rev-vdW-DF2 predicts that the band of the scissor of CH2 bonded to C and N (mixed with the antisymmetric deformation of CH3 bonded to C; antisymmetric deformation of CH3 bonded to N; 2 modes per cell) at the reacting site after the step Si-H* + Hf(NEtMe)4 → Si-Hf(NEtMe)3* + HNEtMe on Si(100)-(2×1), with one H on each dimer atom (1.2 nm² cell) (remark: not checked against measurements; the product may have lower forms) has an IR intensity per cell with the field normal to the surface of 1.7 km/mol.